First-principles data

[PET-MAD-S 1.6 (machine-learned potential)] TaC (R3m): formation energy per atom = -0.24 eV atom⁻¹ [measured: TaC (Fm-3m): formation enthalpy = -35 kcal/mol (298 K)]